{"compound": "trigonal La₂Pt₂SbP", "space_group": "P3m1, #156", "system": "(112̄0) slab, 8.8 Å film", "method": "SOGGA", "computed E_g (direct) [eV]": 0.149}
{"compound": "orthorhombic CsRbTlSb", "space_group": "Imm2, #44", "system": "(100) slab, 9.2 Å film", "method": "HISS", "computed E_g (direct) [eV]": 0.859}
{"compound": "NaAcPo2", "space_group": "R-3m", "system": "(10-10) surface, 8.3 Å film", "method": "HSEsol", "computed E_g (direct) [eV]": 1.649}
{"compound": "rhombohedral Cs₅CuBi₂", "space_group": "R3̄m, #166", "method": "PBEsol", "computed E_g (direct) [eV]": 0.937}